DFT results

formula; case; method; remark; result
bare Cu(111) surface; "reaction CoCp2 → Co(C5H5)* + C5H5* (CoCp2 = bis(cyclopentadienyl)cobalt) at a full inhibitor layer of aniline (bound by aniline → C6H6N* + ½ H2; 5.4 per nm²), A = 1.48 nm², P = 10 Pa"; transition-state theory on r²SCAN+rVV10; "not checked against measurements; a surface atom is drawn up, over an unknown barrier; from a constrained structure, not a true saddle; with estimated vibrations"; "log10 of the prefactor of the reaction from the adsorbed state in s⁻¹ (250 °C) 12.7; log10 of the rate constant of the reaction from the adsorbed state in s⁻¹ (250 °C) -26.0"
amorphous Al2O3 surface with an OH density of 7.2 nm⁻²; "reaction Mo(MeCp)(CO)2(NO) → Mo(MeCp)(CO)(NO)* + CO (Mo(MeCp)(CO)2(NO) = dicarbonyl(methylcyclopentadienyl)(nitrosyl)molybdenum) at a full inhibitor layer of aniline (bound by aniline + OH* → C6H6N* + H2O; 4.5 per nm²), less one molecule per cell,, A = 1.11 nm², P = 10 Pa"; transition-state theory on r²SCAN+rVV10; "not checked against measurements; a higher saddle may lie on the way; from a constrained structure, not a true saddle; one patch of a glass that a learned potential made; the constraint may raise the top; the slab has a lower form; the true top may be higher; with estimated vibrations"; "log10 of the prefactor of the reaction from the adsorbed state in s⁻¹ (250 °C) 11.3; log10 of the rate constant of the reaction from the adsorbed state in s⁻¹ (250 °C) -22.5"
amorphous SiO2 with 4.1 OH per nm²; "reaction O-H* + MoO2Cl2 → O-MoO2Cl* + HCl at a full inhibitor layer of butylphosphonic acid (bound by BuPO3H2 + OH* → PC4H10O3* + H2O; 3.4 per nm²), 1.45 nm² cell, gas at 10 Pa"; transition-state theory on r²SCAN+rVV10; "not checked against measurements; an unconfirmed saddle; one patch of a glass that a learned potential made; the slab has a lower form; with estimated vibrations"; "log10 of the prefactor of the reaction from the adsorbed state in s⁻¹ (400 °C) 13.2; log10 of the rate constant of the reaction from the adsorbed state in s⁻¹ (400 °C) -2.6"
bare Mo(110) surface; "reaction Hf(NMe2)4 → Hf(NMe2)3* + NMe2* (Hf(NMe2)4 = tetrakis(dimethylamido)hafnium) at a full inhibitor layer of ethanol (bound by EtOH → C2H5O* + ½ H2; 5.9 per nm²), A = 1.54 nm², P = 10 Pa"; transition-state theory on r²SCAN+rVV10; "not checked against measurements; with estimated vibrations"; "log10 of the prefactor of the reaction from the adsorbed state in s⁻¹ (250 °C) 9.0; log10 of the rate constant of the reaction from the adsorbed state in s⁻¹ (250 °C) -18.7"
bare Ru(10-10) surface; reaction SiMe3(NMe2) → SiMe3* + NMe2* (SiMe3(NMe2) = (dimethylamino)trimethylsilane), A = 0.92 nm², P = 10 Pa; transition-state theory on r²SCAN+rVV10; "this method missed its lab check on sticking probabilities; r2SCAN+rVV10's magnetism here may be an artefact; with estimated vibrations"; "log10 of the prefactor of the reaction from the adsorbed state in s⁻¹ (250 °C) 12.7; log10 of the rate constant of the reaction from the adsorbed state in s⁻¹ (250 °C) 2.5"
bare TiN(100); "reaction Mo(PhEt)2 → Mo(PhEt)* + PhEt* (Mo(PhEt)2 = bis(ethylbenzene)molybdenum) at a full inhibitor layer of butanethiol (bound by BuSH → C4H9S* + ½ H2; 5.6 per nm²), 1.78 nm² cell, gas at 10 Pa"; transition-state theory on r²SCAN+rVV10; "not checked against measurements; a structure isn't fully relaxed; from a constrained structure, not a true saddle; its electronic state is in doubt; the inhibitors move aside, over an unknown barrier; the reference layer relaxed to a lower form; with estimated vibrations"; "log10 of the prefactor of the reaction from the adsorbed state in s⁻¹ (250 °C) 12.8; log10 of the rate constant of the reaction from the adsorbed state in s⁻¹ (250 °C) -82.6"
bare W(110) surface; "reaction [S]* + Ru(EtCp)2 → EtCp* + [S]Ru(EtCp)* (Ru(EtCp)2 = bis(ethylcyclopentadienyl)ruthenium) at a full inhibitor layer of butanethiol (bound by BuSH → C4H9* + S* + ½ H2; 2.7 per nm²), A = 1.48 nm², P = 10 Pa"; transition-state theory on r²SCAN+rVV10; "not checked against measurements; an unconfirmed saddle; with estimated vibrations"; "log10 of the prefactor of the reaction from the adsorbed state in s⁻¹ (250 °C) 12.6; log10 of the rate constant of the reaction from the adsorbed state in s⁻¹ (250 °C) -16.2"
a-Si3N4 with an areal density of 4.3 per nm² for NH2 and 4.3 per nm² for NH; "reaction [C2H2N3]* + Ru(EtCp)2 → EtCp* + [C2H2N3]Ru(EtCp) (Ru(EtCp)2 = bis(ethylcyclopentadienyl)ruthenium) at a full inhibitor layer of 1,2,4-triazole (bound by triazole + NH2* → C2H2N3* + NH3; 3.4 per nm²), A = 1.16 nm², P = 10 Pa"; transition-state theory on r²SCAN+rVV10; "not checked against measurements; from a constrained structure, not a true saddle; its edge-sharing tetrahedra may be unusually reactive; one patch of a glass that a learned potential made; the slab has a lower form; with estimated vibrations"; "log10 of the prefactor of the reaction from the adsorbed state in s⁻¹ (250 °C) 12.9; log10 of the rate constant of the reaction from the adsorbed state in s⁻¹ (250 °C) -34.7"
Si(100)-(2×1), with one H on each dimer atom; "reaction HfCpCl3 → Hf(C5H5)Cl2* + Cl* (opening one of the surface's Si-Si bonds; HfCpCl3 = trichloro(cyclopentadienyl)hafnium), 1.18 nm² cell, gas at 10 Pa"; transition-state theory on r²SCAN+rVV10; "this method missed its lab check on sticking probabilities; with estimated vibrations"; "log10 of the prefactor of the reaction from the adsorbed state in s⁻¹ (250 °C) 11.9; log10 of the rate constant of the reaction from the adsorbed state in s⁻¹ (250 °C) -5.2"
amorphous HfO2 surface with an OH density of 6.7 nm⁻²; "reaction [C4H9S]* + HfCl4 → Cl* + [C4H9S]HfCl3 at a full inhibitor layer of butanethiol (bound by BuSH + OH* → C4H9S* + H2O; 3.3 per nm²), A = 1.19 nm², P = 10 Pa"; transition-state theory on r²SCAN+rVV10; "not checked against measurements; from a constrained structure, not a true saddle; one patch of a glass that a learned potential made; the products lie above the transition state; with estimated vibrations"; "log10 of the prefactor of the reaction from the adsorbed state in s⁻¹ (250 °C) 13.1; log10 of the rate constant of the reaction from the adsorbed state in s⁻¹ (250 °C) 2.1"
(0001) surface of wurtzite CoO bearing 5.7 bridging OH groups per square nanometre, representing cobalt native oxide; "reaction Ru(tmm)(CO)3 → C7H5O3Ru* + H* (by C-H scission; Ru(tmm)(CO)3 = tricarbonyl(trimethylenemethane)ruthenium) at a full inhibitor layer of acetic acid (bound by AcOH + OH* → C2H3O2* + H2O; 5.7 per nm²), A = 1.40 nm², P = 10 Pa"; transition-state theory on r²SCAN+rVV10; "not checked against measurements; from a constrained structure, not a true saddle; with estimated vibrations"; "log10 of the prefactor of the reaction from the adsorbed state in s⁻¹ (250 °C) 12.9; log10 of the rate constant of the reaction from the adsorbed state in s⁻¹ (250 °C) -15.1"
native oxide of molybdenum, modeled as amorphous MoO3 with 4.1 OH per nm²; "reaction MoCl5 → MoCl4* + Cl* at a full inhibitor layer of 3-hexyne (bound by hexyne + H* → C6H11*; 2.7 per nm²), less one molecule per cell,, A = 1.46 nm², P = 10 Pa"; transition-state theory on r²SCAN+rVV10; "not checked against measurements; one patch of a glass that a learned potential made; the top may be a constrained point on the way into the layer; with estimated vibrations"; "log10 of the prefactor of the reaction from the adsorbed state in s⁻¹ (400 °C) 13.2; log10 of the rate constant of the reaction from the adsorbed state in s⁻¹ (400 °C) 10.3"
clean Si0.5Ge0.5(100)-p(2×2) with buckled dimers; reaction Ge2H6 → GeH2* + H* + GeH3* (in which further bonds part too), A = 1.22 nm², P = 10 Pa; transition-state theory on r²SCAN+rVV10; "this method missed its lab check on sticking probabilities; a lower path may exist; one random arrangement of the alloy; with estimated vibrations"; "log10 of the prefactor of the reaction from the adsorbed state in s⁻¹ (250 °C) 11.6; log10 of the rate constant of the reaction from the adsorbed state in s⁻¹ (250 °C) 5.5"